Computed values

formula  system  method  remark  Ea,app (from the gas-phase reactant) [eV]
the reaction N2H4* → NH2NH* + H* on Ru(0001) precovered with 5.9 CH3 per nm²  1.02 nm² cell  rev-vdW-DF2  this method missed its lab check on clean surfaces' barriers; any barrier to entering the layer is left out  -0.47
the reaction Rh(C2H4)2(Cp)* → Rh(cyclo[CCHCHCHCH])(C2H4)2* + H* on Rh(211) precovered with 11.2 H per nm²  1.78 nm² cell  optB88-vdW//rev-vdW-DF2  the same calculation in rev-vdW-DF2 missed its lab check on clean surfaces' barriers  -1.29